Sn4GeSe10 in P-3m1, trigonal; MACE-MPA-0+D3(BJ) (machine-learned potential); c44 7.38 GPa
3C-silver; DFT (PBE); c44 41.24 GPa [measured: C44 46.1 GPa (fcc, 298 K)]
lithium aluminum selenide in R3m, rhombohedral; PET-OMat-S (machine-learned potential); c44 11.46 GPa
Ge3Si in P-4m2, tetragonal; GFN1-xTB (tight binding); c44 43.87 GPa; Poisson's ratio (Hill) 0.284; hardness (Vickers, empirical estimate) 5.539 GPa; longitudinal sound velocity vl (polycrystalline) 5.313 km s⁻¹; polycrystalline transverse sound velocity 2.919 km s⁻¹; θD^el 337.2 K